Computed values

- CoIn2GaO6 [Amm2]: r2SCAN meta-GGA mass per unit volume 6.56 g/cm^3, decomposition energy ΔEd (compound minus competing phases) 55 meV per atom, cohesive energy per atom 4.66 eV/atom
- Cs2MoCl6 [Fm-3m]: r2SCAN+U+rVV10 G-modulus 6 GPa, Young's modulus 16 GPa
- Cu2GaS3 [Cc]: r2SCAN meta-GGA G-modulus 32 GPa, Young's modulus 85 GPa
- BaHg3Fe2Os2O12 [Pn-3]: r2SCAN+rVV10 G-modulus 65 GPa, Young's modulus 174 GPa